First-principles data

| Formula | Space group | Method | Energy of formation [eV/atom] |
|---|---|---|---|
| Sr₃LaMg₄ | P4/mmm | DFT-r2SCAN | -0.06 |
| ZrCu₄Si₂ | P4₂/mnm | DFT-r2SCAN | -0.39 |
| rhombohedral K2Sn2O3 | R-3m | DFT-r2SCAN | -1.58 |
| SrMg₂As₂ | P-3m1 | DFT-r2SCAN | -1.16 |